* Ga3Te4Cl in Cm, no. 8: r²SCAN+rVV10 electron DOS mass 0.55 m_0, minimum directional electron effective mass 0.18 m_0, largest principal value of the conduction-band effective mass tensor 0.90 m_0, energy separation to the next conduction band at the CBM 0.70 eV, hole DOS mass 1.40 m_0, lowest hole effective mass in any crystal direction 0.25 m_0
* MnNiTl2O6 in R3, no. 146: r²SCAN+U electron DOS mass 0.21 m_0, smallest vertical gap to the next band up among states near the conduction band edge 1.42 eV, minimum directional electron effective mass 0.33 m_0, largest principal value of the conduction-band effective mass tensor 0.36 m_0, energy separation to the next conduction band at the CBM 1.59 eV, hole DOS mass 2.69 m_0
* TlCs2SbI6 in Fm-3m, no. 225: r²SCAN+rVV10 electron DOS mass 0.82 m_0, minimum directional electron effective mass 0.22 m_0, largest principal value of the conduction-band effective mass tensor 0.22 m_0, energy separation to the next conduction band at the CBM 0.00 eV, hole DOS mass 0.08 m_0, lowest hole effective mass in any crystal direction 0.09 m_0
* AsTeI in P21/m, no. 11: r²SCAN+D4 electron DOS mass 0.51 m_0, smallest vertical gap to the next band up among states near the conduction band edge 0.71 eV, minimum directional electron effective mass 0.20 m_0, largest principal value of the conduction-band effective mass tensor 0.75 m_0, energy separation to the next conduction band at the CBM 0.87 eV, hole DOS mass 3.35 m_0
* Cu2Li4SbAs in I-42d, no. 122: r²SCAN electron DOS mass 1.27 m_0, minimum directional electron effective mass 0.38 m_0, largest principal value of the conduction-band effective mass tensor 0.40 m_0, energy separation to the next conduction band at the CBM 0.00 eV, hole DOS mass 1.07 m_0, lowest hole effective mass in any crystal direction 0.26 m_0
* ZnHgI4 in C2/c, no. 15: r²SCAN electron DOS mass 0.31 m_0, minimum directional electron effective mass 0.27 m_0, largest principal value of the conduction-band effective mass tensor 0.44 m_0, energy separation to the next conduction band at the CBM 0.21 eV, hole DOS mass 3.54 m_0, lowest hole effective mass in any crystal direction 1.33 m_0
* wurtsalt ZrZnN2: r²SCAN electron DOS mass 8.91 m_0, minimum directional electron effective mass 0.97 m_0, largest principal value of the conduction-band effective mass tensor 12.4 m_0, energy separation to the next conduction band at the CBM 2.25 eV, hole DOS mass 1.22 m_0, lowest hole effective mass in any crystal direction 0.46 m_0
* SbBO4 in I-4, no. 82: r²SCAN electron DOS mass 0.60 m_0, minimum directional electron effective mass 0.55 m_0, largest principal value of the conduction-band effective mass tensor 0.65 m_0, energy separation to the next conduction band at the CBM 4.31 eV, hole DOS mass 19.69 m_0, lowest hole effective mass in any crystal direction 4.97 m_0